Computed values

| compound | space group | theory | remark | energy of formation [eV/atom] |
|---|---|---|---|---|
| trigonal VNb<sub>3</sub>S<sub>4</sub>Se<sub>4</sub> | P-3m1 | PBE+D3(BJ) | - | -0.96 |
| rhombohedral Ti<sub>4</sub>MoC<sub>5</sub> | R-3m | LAK | doubtful: it includes the strain energy of another functional's geometry | -0.77 |
| rhombohedral Au<sub>3</sub>AgSn<sub>4</sub> | R3 | PET-OMAD-S (machine-learned potential) | - | -0.12 |
| rhombohedral ordered Bi<sub>2</sub>S<sub>1.5</sub>Te<sub>1.5</sub> | R3m | PBE+D3(BJ) | - | -0.37 |